Fe3Mn5 (space group Cmmm, No. 65), Zn at the Fe position (next to 4 Fe and 8 Mn), 1 out of 12 by DFT (PBEsol) (remark: doubtful) -> density of states within about 0.4 eV of the Fermi energy 1.132 states/eV per atom, spin polarization near E_F -6.55 %, total spin magnetic moment of the cell 2.203 μ_B, highest spin moment of any atom 1.689 μ_B